| crystal | system | theory | remark | result |
|---|---|---|---|---|
| amorphous Ga-Zn oxide (Ga:Zn = 1:1) | metal with a share of the trapped electrons at interstitial H (charge -1; with two electrons trapped on metals) | LAK ΔSCF on r2SCAN geometries | not checked against measurements; a learned potential made the glass; some sites may ionize in a larger cell; most sites include a lasting rearrangement of the glass; most sites are probably less stable than at charge +1 | 1σ of the Ga 2p CLS (N = 6 sites with Ga as that atom) 0.33 eV; 1σ of the Zn 2p CLS (N = 10 sites with Zn as that atom) 0.40 eV |
| amorphous 2:1:2 indium-gallium-zinc oxide | metal with a share of the trapped electrons at an O vacancy holding one H (charge -1; with two electrons trapped on metals) | HSE06 ΔSCF on r2SCAN geometries | not checked against measurements; a learned potential made the glass; most sites may ionize in a larger cell; some sites aren't minima in HSE06; some sites include a lasting rearrangement of the glass; most sites are probably less stable than at charge +1 | 1σ of the Ga 2p CLS (N = 5 sites with Ga as that atom) 0.12 eV |
| amorphous Ga-Zn oxide (Ga:Zn = 1:2) | metal with a share of the trapped electrons at interstitial H (charge -1; with two electrons trapped on metals) | r2SCAN ΔSCF | not checked against measurements; a learned potential made the glass; some sites may ionize in a larger cell; some sites include a lasting rearrangement of the glass; most sites are probably less stable than at charge +1 | 1σ of the Ga 2p CLS (N = 5 sites with Ga as that atom) 0.24 eV; 1σ of the Zn 2p CLS (N = 9 sites with Zn as that atom) 0.26 eV |
| amorphous 2:1:1 indium-gallium-zinc oxide | nearest metal to an H on metal at an O vacancy holding one H (charge -1; with two electrons trapped on metals) | HSE06 ΔSCF on r2SCAN geometries | not checked against measurements; a learned potential made the glass; most sites may ionize in a larger cell; some sites aren't minima in HSE06; some sites include a lasting rearrangement of the glass; most sites are probably less stable than at charge +1 | 1σ of the Ga 2p CLS (N = 6 sites with Ga as that atom) 0.36 eV |
| amorphous 1:4:1 indium-gallium-zinc oxide | metal with a share of the trapped electrons at an O vacancy holding one H (charge -1; with two electrons trapped on metals) | r2SCAN ΔSCF | not checked against measurements; a learned potential made the glass; some sites may ionize in a larger cell; some sites include a lasting rearrangement of the glass; most sites are probably less stable than at charge +1 | 1σ of the Ga 2p CLS (N = 7 sites with Ga as that atom) 0.39 eV |
| amorphous InGaZnO4 with a low mass density of 5.24 g cm⁻³ | nearest metal to an H on metal at interstitial H (charge -1) | HSE06 ΔSCF on r2SCAN geometries | not checked against measurements; a learned potential made the glass; most sites probably have a lower form | 1σ of the Ga 2p CLS (N = 10 sites with Ga as that atom) 0.27 eV |
| amorphous gallium-zinc oxide (5:1 Ga:Zn) | metal atom (of those within 4 Å) whose 1s level changes most at interstitial H (charge +1) | HSE06 ΔSCF on r2SCAN geometries | not checked against measurements; a learned potential made the glass; some sites include a lasting rearrangement of the glass | 1σ of the Ga 2p CLS (N = 4 sites with Ga as that atom) 0.28 eV; 1σ of the Zn 2p CLS (N = 4 sites with Zn as that atom) 0.75 eV |
| amorphous Ga2O3 | nearest metal to an H on metal at an O vacancy holding one H (charge -1; with two electrons trapped on metals) | HSE06 ΔSCF on r2SCAN geometries | not checked against measurements; a learned potential made the glass; some sites include a lasting rearrangement of the glass; most sites are probably less stable than at charge +1 | 1σ of the Ga 2p CLS (N = 10 sites with Ga as that atom) 0.30 eV |
| amorphous 1:2:1 indium-gallium-zinc oxide | nearest metal to an H on metal at interstitial H (charge -1) | r2SCAN ΔSCF | not checked against measurements; a learned potential made the glass; most sites include a lasting rearrangement of the glass; most sites probably have a lower form | 1σ of the Ga 2p CLS (N = 5 sites with Ga as that atom) 0.31 eV; 1σ of the Zn 2p CLS (N = 8 sites with Zn as that atom) 0.26 eV |
| amorphous 3:1:1 indium-gallium-zinc oxide | metal with a share of the trapped electrons at interstitial H (charge -1; with two electrons trapped on metals) | r2SCAN ΔSCF | not checked against measurements; a learned potential made the glass; most sites may ionize in a larger cell; some sites include a lasting rearrangement of the glass; most sites are probably less stable than at charge +1 | 1σ of the Ga 2p CLS (N = 5 sites with Ga as that atom) 0.25 eV |
| amorphous 1:3:6 indium-gallium-zinc oxide | nearest metal to an H on metal at an O vacancy holding one H (charge -1; with two electrons trapped on metals) | r2SCAN ΔSCF | not checked against measurements; a learned potential made the glass; some sites may ionize in a larger cell; most sites are probably less stable than at charge +1 | 1σ of the Ga 2p CLS (N = 6 sites with Ga as that atom) 0.27 eV |